DFT results

formula, case, functional, remark, reaction energy from the separated reactants to the separated products [eV]
a-HfO2 with an OH site density of 6.7 sites/nm², "reaction O-H* + Hf(MeCp)2Me(OMe) → O-Hf(MeCp)2(OMe)* + CH4 (Hf(MeCp)2Me(OMe) = methoxo(methyl)bis(methylcyclopentadienyl)hafnium) at a full inhibitor layer of butylphosphonic acid (bound by BuPO3H2 + OH* → PC4H10O3* + H2O; 3.3 per nm²), slab cell with a surface area of 1.19 nm²", ωB97M-V//r2SCAN+rVV10, not checked against measurements; a spectator ligand has slipped on or left its metal; one patch of a glass that a learned potential made; the separated products may be too high, -0.39